First-principles data

According to r2SCAN, NdZnSbO [P4/nmm, tetragonal] (temperature: 600, doping: 20) (remark: 4f levels left out) has a theoretical CBM − VBM energy difference with spin-orbit interaction (negative for overlap) of 0.23 eV.